Simulation summary

InLaScZn (space group P4₂/mmc, No. 131) / r2SCAN meta-GGA / calculated energy gap: 0.00 eV
Al₅As₅ScSe (space group P1, No. 1) / AM05 (remark: doubtful: it includes the strain energy of another functional's geometry) / enthalpy of formation: -0.43 eV atom⁻¹
CuFe₂Ni₃(110) (space group P4/mmm, No. 123), film thickness 3.5 Å / r2SCAN meta-GGA / net magnetic moment μ: 1.46 μB per atom
Cu3Au-type CrPt₃, Pd substitutional on Cr, Pd doping level: 25% / HSE06 hybrid DFT / density of states within about 0.4 eV of the Fermi energy: 0.718 states/eV per atom / spin polarisation of the electronic states near the Fermi level: 21.42 % / total spin moment per cell: 13.23 μB / max. atomic spin moment m_s: 3.412 μB
AlCo₂Si₂ (space group P3̄m1, No. 164), Au substitutional on Co, 1 out of 12 / HSE06 hybrid DFT / density of states within about 0.4 eV of the Fermi energy: 0.177 states/eV per atom
GaMgSc(101̄0) (space group P6₃/mmc, No. 194), film thickness 16.4 Å / r2SCAN meta-GGA / surface formation energy: 1.67 J/m²
MgSn2 (space group C2/m), (001) surface, 8.6 Å film / r2SCAN meta-GGA / ⟨d_NN⟩: 3.068 Å / slab thickness between the outermost nuclei: 6.711 Å / separation of the closest pair of atoms: 3.029 Å
CHf₈N₄ (space group R3̄m, No. 166) / DFT (PBEsol) / density of states within about 0.4 eV of the Fermi energy: 0.424 states/eV per atom
As₄NbSe₄Ta₃ (space group C2, No. 5) / r2SCAN meta-GGA / calculated energy gap: 0.00 eV
Ca8PdAu5Zn2 (space group Fmm2) / HSE06 hybrid DFT / calculated energy gap: 0.00 eV
zinc-blende BrLi / r2SCAN meta-GGA / a: 5.847 Å
HgS₂Zn (space group Pmc2₁, No. 26) / vdW-DF-C09 / average volume per atom: 22.6 A^3/atom
LiNa₂PSe₄ (space group I4̄, No. 82) / PBEsol+D3(BJ) / CBM effective mass: 0.83 m0
RhTaZr₂ (space group P4/mmm, No. 123) / HSE06 hybrid DFT / calculated energy gap: 0.00 eV
Sr2ZrTiO6 (space group I4/m) / r2SCAN meta-GGA / a: 5.651 Å / lattice constant c: 8.113 Å / mass per unit volume: 5.260 g/cc / ⟨d_NN⟩: 2.111 Å / separation of the closest pair of atoms: 1.967 Å
H₃ILiN (space group P2₁, No. 4), neutral H monovacancy (site 1 of 3), supercell size: 24 atoms / rVV10 / total spin moment per cell: 1 μB
Mg2AgF5 (space group Cmcm), Br substituting for F (site 3 of 3), 1 in 30 / r2SCAN meta-GGA / calculated largest gap near E_F: 2.667 eV / calculated energy of the lowest unoccupied state relative to the highest occupied state: 2.667 eV
Ca3TaN3 (space group Cmcm), (001) surface, 10.2 Å film / DFT (PBEsol) / surface formation energy: 0.81 J/m²
AlBTa(001) (space group Cmcm, No. 63), film thickness 7.7 Å / v2-sregTM / workfunction: 4.20 eV
HCoOCl (space group P63mc), (11-20) surface, 6.6 Å film / HSE06 hybrid DFT / electron affinity: 3.64 eV
Zr3ZnO (space group Cmcm), (110) surface, 6.5 Å film / r2SCAN meta-GGA / ⟨d_NN⟩: 2.303 Å / slab thickness between the outermost nuclei: 5.229 Å / separation of the closest pair of atoms: 2.122 Å
Ag₄AlGa (space group P321, No. 150) / WC / density of states within about 0.4 eV of the Fermi energy: 0.287 states/eV per atom
FrNbOBr4 (space group C2), neutral Br vacancy (site 1 of 2), 35-atom cell / DFT (PBEsol) / calculated largest gap near E_F: 1.833 eV / calculated energy of the lowest unoccupied state relative to the highest occupied state: 0.000 eV
Al₅GaP₆ (space group R3, No. 146), neutral Ga monovacancy, supercell size: 48 atoms / B1WC / calculated largest gap near E_F: 1.425 eV / calculated energy of the lowest unoccupied state relative to the highest occupied state: 0.969 eV / total spin moment per cell: 3 μB / max. atomic spin moment m_s: 0.257 μB
Pt₃Si(100) (space group Pnma, No. 62), film thickness 13.8 Å / r2SCAN meta-GGA / surface formation energy: 1.74 J/m²
VRu2Si (space group P42/mmc) / MS2 / net magnetic moment μ: 0.22 μB per atom
Al₄Ba₃(010) (space group Immm, No. 71), film thickness 12.7 Å / r2SCAN meta-GGA (remark: doubtful: it includes the strain energy of another functional's geometry) / surface formation energy: 0.77 J/m²
1T-Se₂V / PBEsol+DMFT / maximum PM-phase persistent d-shell moment: 0.659 μB / largest instantaneous d-shell magnetic moment: 1.949 μB
In₂Ir, (110) surface slab, ~9 Å thick, outermost In replaced by Sn / DFT (PBEsol) / ⟨d_NN⟩: 2.693 Å / distance between the outermost atomic planes: 6.675 Å / d_NN between a substituted site and the rest of the film: 2.694 Å
Fe2Co5Si (space group Pbam), neutral Co-on-Si antisite, 32-atom cell, from the pure elements / r2SCAN meta-GGA / formation energy: 1.01 eV
AcCsSSe (space group R3m, No. 160) / DFT (PBEsol) / CBM effective mass: 0.55 m0
Hf6GaSb2 (space group P-62m), (10-10) surface, 19.4 Å film / DFT (PBEsol) / surface formation energy: 1.81 J/m²